When a tetragonal Nb4VMn5(110) slab (P4/mmm) (6.3 Å film) is calculated with r2SCAN+rVV10 (remark: doubtful), the magnetization M is 0.6 μB/atom.

We ran LDA on a cubic Nb2CrMn(110) slab (Fm-3m) (10.8 Å film) and found that its magnetization M is 0.3 μB/atom.

When tetragonal Pt5Ni4 (I4/mmm) is calculated with r2SCAN, the magnetization M is 0.6 μB/atom.

When the (110) surface of K2NiO2 (I4/mmm) (5.5 Å film) is calculated with r2SCAN, the magnetization M is 0.4 μB/atom.

We ran PBEsol on the (110) surface of HfFePtAl (F-43m) (8.7 Å film) and found that its magnetization M is 0.2 μB/atom.

When a monoclinic KNaRu2O6(001) slab (C2/c) (3.4 Å film) is calculated with PBEsol (remark: not the ground state), the magnetization M is 0.0 μB/atom.

When an orthorhombic Ir2Ni5Ga(110) slab (Fmmm) (6.3 Å film) is calculated with r2SCAN, the magnetization M is 0.6 μB/atom.

We ran PBEsol on a thin film exposing the (100) face of FeIr2Rh (about 8 Å thick ({110} on the underlying tetragonal axes), with Co for the outermost Fe) and found that its magnetization M is 0.7 μB/atom.